Computed values

Within r2SCAN+D3(BJ), Ti-site Al in BaSe₄SrTi (No. 11) (sublattice concentration 1/4) (remark: doubtful) is found to have a substitutional energy of 1.7 eV.

Nb substituting for Sb in CuSbF6 (Fm-3m) (1 in 4) was studied in PBEsol (remark: doubtful: two programs disagree under PBEsol), where its substitutional energy equals -5.0 eV.

Si-site In (site 6 of 6) in P₂PdSi₃ (No. 1) (sublattice concentration 1/18) was studied in PBEsol, where its substitutional energy equals 1.1 eV.

Within optB88-vdW, I substituting for Te in Cd5S2Se2Te (Cm) (1 in 4) (remark: doubtful: it includes the strain energy of another functional's geometry) is found to have a substitutional energy of -0.1 eV.

Within HSE06, K-site Ba (14-fold site) in IK₅O₂Pd (No. 123) (sublattice concentration 1/20) is found to have a substitutional energy of -0.5 eV.

Within PBEsol, Ba-site Sr in BaGa₃In₄ (No. 123) (sublattice concentration 1/4) is found to have a substitutional energy of 0.5 eV.

Within WC, Te substituting for P (site 4 of 4) in B3P2Sb (P3m1) (1 in 16) (remark: doubtful: it includes the strain energy of another functional's geometry) is found to have a substitutional energy of 2.7 eV.

Within r2SCAN+D3(BJ)+SOC, Mg substituting for Ag in CaAgBi (Cmc21) (1 in 8) (remark: doubtful: it includes the strain energy of another functional's geometry) is found to have a substitutional energy of 0.5 eV.

Within HSE06, Zr-site Nb in Al₄HfZr (No. 216) (sublattice concentration 1/4) is found to have a substitutional energy of 0.8 eV.

Within r2SCAN+D3(BJ)-ATM, Cl substituting for F in RbH2OF (Pnma) (1 in 8) is found to have a substitutional energy of 1.9 eV.

Within r2SCAN+D3(BJ), O-site N (next to 1 Ge, 1 Hf and 1 Si) in GeHfO₈Si₂ (No. 35) (sublattice concentration 1/16) is found to have a substitutional energy of 4.9 eV.

Ga-site Sb (site 1 of 2) in monoclinic digallium trisulfide (No. 9) (sublattice concentration 1/24) was studied in PBEsol+D3 (remark: doubtful: it includes the strain energy of another functional's geometry), where its substitutional energy equals 2.1 eV.

Within rVV10, Hf substituting for Bi in LiSn2BiSe4 (P2/m) (1 in 4) (remark: doubtful: it includes the strain energy of another functional's geometry) is found to have a substitutional energy of -1.7 eV.

Sc-site Hf (8-fold site) in GaPtSc₄Zn₂ (No. 166) (sublattice concentration 1/16) was studied in r2SCAN+SOC (remark: doubtful: it includes the strain energy of another functional's geometry), where its substitutional energy equals 0.6 eV.

Within PBEsol, O-site P (site 1 of 11) in Magnéli phase O₁₁Ti₆ (sublattice concentration 1/22) (remark: doubtful) is found to have a substitutional energy of 6.3 eV.

Within PBEsol, Al substituting for Si in V3Mo3Si2 (R32) (1 in 8) is found to have a substitutional energy of 1.2 eV.

Within HSE06, P-site Te (site 4 of 4) in P₄RuSi₄ (No. 1) (sublattice concentration 1/24) (remark: doubtful: it includes the strain energy of another functional's geometry) is found to have a substitutional energy of 2.8 eV.

Pt-site Ga in Cu₃Pt₂ (No. 84) (sublattice concentration 1/12) was studied in OFR2 (remark: doubtful: it includes the strain energy of another functional's geometry), where its substitutional energy equals -0.9 eV.

Ga-site Zn (site 2 of 5) in AsGa₅InN₅ (No. 8) (sublattice concentration 1/15) was studied in HSE06 (remark: doubtful: it includes the strain energy of another functional's geometry), where its substitutional energy equals 0.4 eV.

Within BLYP, S-site Bi in hexagonal beta-CCuNS (sublattice concentration 1/8) (remark: doubtful: it includes the strain energy of another functional's geometry) is found to have a substitutional energy of 1.9 eV.

Ca substituting for Ag in AgBC4N4 (P-43m) (1 in 4) was studied in optB88-vdW (remark: doubtful: it includes the strain energy of another functional's geometry), where its substitutional energy equals -2.8 eV.

Within BEEF-vdW, Ni substituting for Hg in Cu2HgSnTe4 (I-42m) (1 in 4) (remark: doubtful: it includes the strain energy of another functional's geometry) is found to have a substitutional energy of 0.3 eV.

Within PET-MAD-S 1.6 (machine-learned potential), Sn substituting for As (next to 3 As, 2 Mo and 1 V) in VMoAs4 (Cm) (1 in 24) is found to have a substitutional energy of 1.0 eV.

Cs-site Rb in Br₆CaCsIn (No. 149) (sublattice concentration 1/6) was studied in HSE06, where its substitutional energy equals 0.2 eV.

N substituting for O (site 1 of 3) in MgLa2HfO6 (P21/c) (1 in 24) was studied in r2SCAN+rVV10 (remark: doubtful: it includes the strain energy of another functional's geometry), where its substitutional energy equals 5.6 eV.

Within r2SCAN+SOC, Sn-site Al in NbS₂Se₂Sn (No. 164) (sublattice concentration 1/4) (remark: doubtful: it includes the strain energy of another functional's geometry) is found to have a substitutional energy of -1.5 eV.

Within r2SCAN, Sc-site Nb in CScSnZr (No. 164) (sublattice concentration 1/8) is found to have a substitutional energy of 0.3 eV.

Within r2SCAN, Mo substituting for Cu in delafossite LaCuO2 (R-3m) (1 in 8) is found to have a substitutional energy of 2.4 eV.

Zn-site Ga in Ba₃Mg₂Zn (No. 123) (sublattice concentration 1/4) was studied in rev-vdW-DF2 (remark: doubtful: it includes the strain energy of another functional's geometry), where its substitutional energy equals -0.4 eV.

Co substituting for Zn (site 2 of 5) in ZnS (Cm) (1 in 15) was studied in r2SCAN, where its substitutional energy equals 1.1 eV.

Within r2SCAN, Si-site Sb in Cu₂S₄SiSr (No. 121) (sublattice concentration 1/4) is found to have a substitutional energy of 3.3 eV.

Within PET-OMat-S (machine-learned potential), Ag-site Cd in AgGaHg₂S₄ (No. 121) (sublattice concentration 1/4) is found to have a substitutional energy of -0.6 eV.